DFT results

DFT-PBEsol gives the band of the skeletal bend at CH bonded to two C, Ir and Pt (mixed with the skeletal bend at CH bonded to two C and Pt; the lower in wavenumber of 2 such; one mode per cell) at the reacting site after the step Pt(MeCp)Me3 → C9H15Pt* + H* (Pt(MeCp)Me3 dissociates at a C-H bond of the ring's methyl) on bare iridium (111) substrate (cell area 1.0 nm²) (remark: not checked against measurements; the product may have lower forms) an out-of-plane IR intensity per cell of 0.0 km/mol.